{"compound": "beta-silicon nitride", "system": "C on the Si site complexed with C on the Si site (CSi–CSi), charge +1, spin 1/2, about Cs symmetry, nucleus: N with 1 C at 1.46 Å and 1 Si at 1.79 Å, with the most spin", "method": "HSE06", "isotropic part of the nitrogen-14 hyperfine tensor [MHz]": 34.4, "axial part b of the ¹⁴N hyperfine interaction (A∥ = a_iso + 2b) [MHz]": 39.9, "¹⁴N nuclear quadrupole coupling constant [MHz]": -5.51, "nuclear quadrupole coupling asymmetry η": 0.43, "Voronoi spin population of the atom [electrons]": 0.804, "spin-up minus spin-down s occupation in the atom's PAW sphere [electrons]": 0.023}